We ran DFT-PBE on monoclinic AlCo6Ir2Ta3 in Cm (at 6 GPa) and found that its density of states within about 0.4 eV of the Fermi level is 1.081 states/eV per atom.